Computed values

| formula | symmetry | case | theory | remark | specific surface energy [J/m^2] |
|---|---|---|---|---|---|
| Na₂PtS₂ (sodium platinum sulfide) | #71 | (010) facet, 6.6 Å slab | LDA | doubtful: it includes the strain energy of another functional's geometry | 0.3 |